Computed values

- ZrNi₄Au [F4̄3m]: r²SCAN average volume of zirconium atoms by Bader partitioning 12.4 Å³, average volume of nickel atoms by Bader partitioning 11.7 Å³, average volume of gold atoms by Bader partitioning 18.8 Å³
- Ba₂Pt₇Al₁₂ [P6̄]: r²SCAN average volume of barium atoms by Bader partitioning 23.3 Å³, average volume of platinum atoms by Bader partitioning 33.7 Å³, average volume of aluminum atoms by Bader partitioning 7.6 Å³
- CaCo₃O(PO₄)₃ [P2₁/m]: r²SCAN+U average volume of calcium atoms by Bader partitioning 12.3 Å³, average volume of cobalt atoms by Bader partitioning 8.1 Å³, average volume of phosphorus atoms by Bader partitioning 2.8 Å³, average volume of oxygen atoms by Bader partitioning 14.5 Å³
- TlCuPSe₃ [P2₁/c]: r²SCAN average volume of thallium atoms by Bader partitioning 32.7 Å³, average volume of copper atoms by Bader partitioning 16.0 Å³, average volume of phosphorus atoms by Bader partitioning 14.9 Å³, average volume of selenium atoms by Bader partitioning 30.1 Å³
- Pd₃Au₃InAl₂ [P6̄2m]: r²SCAN average volume of palladium atoms by Bader partitioning 18.1 Å³, average volume of gold atoms by Bader partitioning 21.0 Å³, average volume of indium atoms by Bader partitioning 14.5 Å³, average volume of aluminum atoms by Bader partitioning 7.7 Å³
- Ca₃Ni₄Al₂ [C2/m]: r²SCAN average volume of calcium atoms by Bader partitioning 14.7 Å³, average volume of nickel atoms by Bader partitioning 24.2 Å³, average volume of aluminum atoms by Bader partitioning 14.1 Å³
- Pt₈Zn₂Ge [C2/m]: r²SCAN average volume of platinum atoms by Bader partitioning 16.7 Å³, average volume of zinc atoms by Bader partitioning 10.0 Å³, average volume of germanium atoms by Bader partitioning 11.4 Å³
- Sc2PtCu2 [Immm]: r²SCAN average volume of scandium atoms by Bader partitioning 11.0 Å³, average volume of platinum atoms by Bader partitioning 26.5 Å³, average volume of copper atoms by Bader partitioning 17.0 Å³
- BaYCoMnO5 [Cm]: r²SCAN+U average volume of barium atoms by Bader partitioning 21.9 Å³, average volume of yttrium atoms by Bader partitioning 12.0 Å³, average volume of cobalt atoms by Bader partitioning 9.4 Å³, average volume of manganese atoms by Bader partitioning 9.2 Å³, average volume of oxygen atoms by Bader partitioning 12.6 Å³
- ScCoSn [P6̄2m]: r²SCAN average volume of scandium atoms by Bader partitioning 11.2 Å³, average volume of cobalt atoms by Bader partitioning 18.1 Å³, average volume of tin atoms by Bader partitioning 23.1 Å³
- FrNpSe₂ [P6₃/mmc]: r²SCAN+rVV10 average volume of francium atoms by Bader partitioning 41.7 Å³, average volume of neptunium atoms by Bader partitioning 22.7 Å³, average volume of selenium atoms by Bader partitioning 37.3 Å³
- BaBi₂F₈ [C2/m]: r²SCAN average volume of barium atoms by Bader partitioning 23.4 Å³, average volume of bismuth atoms by Bader partitioning 15.9 Å³, average volume of fluorine atoms by Bader partitioning 14.0 Å³